DFT results

[RPBE] FeCoSeTe [Pmm2], -2.25% biaxial strain in the (001) plane: density of states within about 0.2 eV of the Fermi level = 0.641 states/eV per atom, mean Fermi velocity = 2.896 10⁵ m/s